First-principles data

With DFT-r2SCAN, we obtain for Sr2TaO3N in Immm a shear modulus of 86 GPa and a modulus of elasticity of 217 GPa.
With DFT-r2SCAN, we obtain for Y3O4F in Cmc21 a shear modulus of 41 GPa and a modulus of elasticity of 111 GPa.